Simulation summary

With vdW-DF2, we obtain for a nanosheet of Ge₂ZrF₈ [C2/m, No. 12] (1 monolayer) (remark: doubtful) a hole effective mass (harmonic mean over directions) of 1.775 m_0.